First-principles data

- intermediate in the aqueous cleavage of the Si-C bond of Si(OH)2F-CH3 (a cluster model of a low-k organosilicate) by H3PO4, 3 further explicit waters, etchant at 1 mol/L, associative path; at this point: adduct: ωB97M-V/SMD//B3LYP-D4 Si-C Wiberg bond order (bond to the leaving group) 0.79, intrinsic atomic orbital charge on the central Si 1.83 e, intrinsic atomic orbital charge on the leaving C -0.93 e
- the intermediate in the aqueous cleavage of the Si-C bond of Si(OSiH3)(OH)2-CH3 (a cluster model of a low-k organosilicate) by HF with H3O⁺, 3 further explicit waters, etchant at 1 mol/L, its parts already together, associative path; at this point: adduct: ωB97M-V/SMD//B3LYP-D4 Si-C Wiberg bond order (bond to the leaving group) 0.80, intrinsic atomic orbital charge on the central Si 1.84 e, intrinsic atomic orbital charge on the leaving C -0.92 e, Si-F Wiberg bond order (new bond) 0.51
- first transition state in the aqueous cleavage of the Si-C bond of Si(OH)3-C6H5 (a cluster model of a low-k film, as made or after a plasma) by F⁻, 3 further explicit waters, etchant at 1 mol/L, associative path; at this point: Si-F forms: ωB97M-V/SMD//B3LYP-D4 Si-C Wiberg bond order (bond to the leaving group) 0.73, intrinsic atomic orbital charge on the central Si 1.81 e, intrinsic atomic orbital charge on the leaving C -0.43 e, Si-F Wiberg bond order (forming bond) 0.19
- intermediate along the aqueous pathway breaking the Si-C bond of Si(OH)3-CH3 (cluster model for an organosilicate low-k dielectric) by OH⁻, 2 further explicit waters, etchant at 1 mol/L, associative path; at this point: adduct: ωB97M-V/SMD//B3LYP-D4 Si-C Wiberg bond order (bond to the leaving group) 0.73, intrinsic atomic orbital charge on the central Si 1.78 e, intrinsic atomic orbital charge on the leaving C -0.93 e
- first intermediate in the aqueous cleavage of the Si-C bond of SiF3-C≡CH (a cluster model of a low-k film, as made or after a plasma) by water, 3 further explicit waters, in pure water, associative path; at this point: adduct: ωB97M-V/SMD//B3LYP-D4 Si-C Wiberg bond order (bond to the leaving group) 0.73, intrinsic atomic orbital charge on the central Si 1.95 e, intrinsic atomic orbital charge on the leaving C -0.49 e, Si-O Wiberg bond order (new bond) 0.58